DFT results

formula  symmetry  system  theory  calculated gap between filled and empty levels [eV]
trigonal Ge1 Si3  P3m1  neutral germanium monovacancy, 36-atom cell  GGA-PBE  0.000